[r²SCAN+rVV10] CeK₂I₄Cl₂ (space group C2/m, No. 12): nearest-neighbour bond length d(Ce–Cl) = 2.60 angstrom, nearest-neighbour bond length d(Ce–I) = 3.01 angstrom, nearest-neighbour bond length d(K–Cl) = 3.15 angstrom